Calculated properties

bcc Li (110)/tetragonal Zr$_{3}$Te (110) interface by r2SCAN+rVV10 → work of separation 1.80 J/m², shortest distance across 2.92 Å, contact potential -0.314 eV
tetragonal TiAl$_{3}$ (112)/tetragonal Bi$_{2}$O$_{2}$Se (112) interface by r2SCAN+rVV10 (remark: this method failed a lab check: work of separation) → work of separation 1.16 J/m²
tetragonal Sn (101)/trigonal Sc$_{2}$C (0001) interface by r2SCAN+rVV10 → work of separation 2.85 J/m², shortest distance across 3.02 Å, contact potential 0.129 eV
L12 HfIr$_{3}$ (100)/orthorhombic CrB (010) interface by r2SCAN+rVV10 → work of separation 5.58 J/m², shortest distance across 2.01 Å, contact potential 0.112 eV
orthorhombic Cu$_{2}$SnTe$_{3}$ (010)/marcasite-type CuSe$_{2}$ (101) interface by r2SCAN+rVV10 → work of separation 0.468 J/m², shortest distance across 2.42 Å, contact potential -0.881 eV
tetragonal ScVO$_{4}$ (110)/wurtz-stannite Cu$_{2}$CdSiS$_{4}$ (110) interface by r2SCAN+rVV10 → work of separation 0.453 J/m², shortest distance across 2.12 Å, interface dipole 0.0871 eV
interface between CoAl (110) and Al-terminated LiAlO$_{2}$ (101) by r2SCAN+rVV10 (remark: this method failed a lab check: a work of adhesion's change between two substrates) → work of separation 1.64 J/m², work of adhesion (at most twice the metal's surface energy) 1.64 J/m², contact angle 113 degrees
tetragonal Mn$_{2}$Au (001)/orthorhombic Ca$_{2}$Si (100) interface by r2SCAN+rVV10 (remark: this method failed a lab check: work of separation) → work of separation 1.66 J/m²
hcp Tl (10-11)/orthorhombic TiSi (001) interface by r2SCAN+rVV10 → work of separation 1.46 J/m², shortest distance across 2.92 Å, contact potential -0.305 eV
tetragonal ThOTe (001)/hexagonal Li$_{3}$P (10-11) interface by r2SCAN+rVV10 → work of separation 0.512 J/m², shortest distance across 2.74 Å, interface dipole 1.56 eV
cubic CdTe (110)/cubic BeSe (110) interface by r2SCAN+rVV10 → work of separation 0.152 J/m², shortest distance across 2.64 Å, interface dipole -0.343 eV
hexagonal WC (10-10)/tetragonal BaHI (001) interface by r2SCAN+rVV10 (remark: this method failed a lab check: work of separation) → work of separation 0.287 J/m²